Task: estimate the r2SCAN+rVV10 result for the band of the bend of OH bonded to Si (mixed with the Si-O stretch of OH bonded to Si; the 3rd highest in wavenumber of 3 such; 2 modes per cell) at the reacting site before the step O-H* + SiH3(NiPr2) → O-SiH3* + HNiPr2 on amorphous SiO₂ surface with 4.1 OH groups per nm² (1.5 nm² cell) (remark: such values missed their lab check in r2SCAN+rVV10; one small patch, and a learned potential made the glass; less sure, as it couples to atoms that were held).
Answer: harmonic freq. (intensity-weighted avg.) 861 cm^-1

Task: estimate the HSE06 at r2SCAN's lattice result for the complex formed by B replacing Si and Ti replacing Si (B_{Si}–Ti_{Si}) in beta-silicon nitride (space group P6₃/m) (charge -1, Cs symmetry, local vibrational mode: the 2nd highest of 3, in a phonon gap) (remark: its lab check passed, but had no case like this).
Answer: harmonic frequency ω 814 cm^-1

Q: What does PBEsol give for the band of the antisymmetric C-H stretch of CH2 bonded to C and N (the higher in wavenumber of 2 such; one mode per cell) at the reacting site after the step Hf(NEtMe)4 → Hf(NEtMe)3* + NEtMe* on bare Si(100), with buckled dimers (p(2×2)) (1.2 nm² cell) (remark: the product may have lower forms)?
A: The harmonic frequency ω is 2914 cm^-1.

Task: estimate the PBEsol result for the band of the Ge-H stretch of GeH bonded to three Ge (2 modes per cell) at the reacting site before the step H2S(g) → SH* + H* (at two bonded surface atoms (bare Ge and bare Ge)) on otherwise H-covered Ge(110) (1.4 nm² cell).
Answer: harmonic freq. (intensity-weighted avg.) 1971 cm^-1

Q: What does r2SCAN give for the complex formed by O replacing C and S replacing C (O_{C}–S_{C}) in 4H-silicon carbide (4H polytype, charge +2, C1 symmetry, local vibrational mode: the only one, in a phonon gap) (remark: its lab check passed, but had no case like this)?
A: The harmonic frequency ω is 665 cm^-1.

Q: What does rev-vdW-DF2 give for the band of the O-Si stretch of SiH3 bonded to O (mixed with the antisymmetric deformation of SiH3 bonded to O; skeletal bend at Al bonded to six O; one mode per cell) at the reacting site after the step O-H* + SiH3(NSi2H6) → O-SiH3* + disilazane on hydroxylated α-Al2O3(0001), with 15.3 bridging OH per nm² (1.4 nm² cell) (remark: such values missed their lab check in r2SCAN+rVV10; the product may have lower forms)?
A: The harmonic frequency ω is 919 cm^-1.

Task: estimate the HSE06 at r2SCAN's lattice result for the complex formed by C replacing N and C replacing N (C_{N}–C_{N}) in sinoite (disilicon dinitride oxide) (charge +2, C1 symmetry, local vibrational mode: the highest of 2, shared by the defect's C and C) (remark: its lab check passed, but had no case like this; the structure may be metastable in r2SCAN; may lie within the host's longitudinal optical band).
Answer: harmonic frequency ω 1330 cm^-1

Task: estimate the r2SCAN+rVV10 result for the band of the O-H stretch of OH bonded to two Hf (one mode per cell) at the reacting site after the step O-H* + HfCl4 → O-HfCl3* + HCl on hydroxylated m-HfO₂(001) (7.6 μ-OH per nm²) (1.1 nm² cell) (remark: such values missed their lab check in r2SCAN+rVV10; the product may have lower forms).
Answer: harmonic frequency ω 3821 cm^-1, anharmonicity-corrected wavenumber (Morse model) 3633 cm^-1 and harmonic wavenumber ν̃ of the deuterated analogue (D instead of H) 2782 cm^-1